DFT results

formula  space group  system  method  remark  result  experimental value
NbWSe4  P-6m2  neutral Nb vacancy, 24-atom cell, from the pure elements  PET-OMat-S (machine-learned potential)  doubtful: it includes the strain energy of another functional's geometry  ΔEf 4.14 eV  -
(100) orthorhombic B₃N₂As surface  No. 44  8.6 Å thick  DFT-LDA  -  calculated band gap 1.48 eV  -
(100) orthorhombic IrPtGeSi surface  No. 31  10.8 Å thick  MACE-MPA-0 (machine-learned potential)  -  surface formation energy 1.49 J m⁻²  -
(100) tetragonal Co₂ZrSi₂ surface  No. 139  5.6 Å thick  DFT (PBEsol)  -  work function Φ 4.57 eV  -
CoSi  -  (110) film, about 10 Å thick, with Pd for the outermost Co  DFT (PBE)  -  calculated band gap 0.00 eV  -
monoclinic GeSiN₂O  No. 8  V_N⁰ (next to 2 Ge and 1 Si), relative to the pure elements, supercell of 30 atoms  DFT (PBEsol)  doubtful  ΔEf 3.81 eV  -
monoclinic Sn₂S₃Se  No. 8  sheet, layer count 1  rev-vdW-DF2  doubtful  ionization potential (IP) 6.59 eV  -
(001) cubic PdAl surface  No. 198  4.9 Å thick  DFT (PBE)  -  mean NN distance 2.540 Å; film thickness measured between the outermost atomic centers 3.114 Å; separation of the closest pair of atoms 2.528 Å  -
(112̄0) rhombohedral InGaSbBi surface  No. 160  9.1 Å thick  DFT (PBEsol)  -  ionization potential (IP) 4.35 eV  -
(112̄0) trigonal Ga₃As₂Sb surface  No. 156  6.2 Å thick  HSE06 hybrid DFT  -  conduction band minimum below the vacuum level 4.55 eV  -
cubic Na₄BrCl₃  No. 221  Te_Cl, substituted fraction x = 1/12  DFT (PBEsol)  -  a-axis length 5.747 Å; average nearest-neighbor distance at the 6-coordinate dopant site 3.053 Å; volume change per atom 3.404 %  -
(100) orthorhombic Sr₂PdO₃ surface  No. 71  3.6 Å thick  r2SCAN meta-GGA  -  ionization potential (IP) 1.67 eV  -
rhombohedral cadmium chloride  No. 166  sheet, 2 layers thick  DFT-LDA  -  ionization potential (IP) 7.91 eV  -
(110) alpha-tantalum surface  -  21.1 Å thick  MS2  -  work function Φ 4.82 eV  work function = 4.8 eV (bcc, single crystal, (110) face, thermionic emission)
(112̄0) trigonal AgCuI₂ surface  No. 156  10.8 Å thick  HSE06 hybrid DFT  -  calculated band gap 2.71 eV  -
monoclinic Sc₃InN₄  No. 12  Zr_Sc (site 1 of 3), 16.7% Zr-doped  DFT-LDA  -  calculated width of the largest electronic gap close to EF 0.455 eV; calculated HOMO-LUMO gap 0.000 eV  -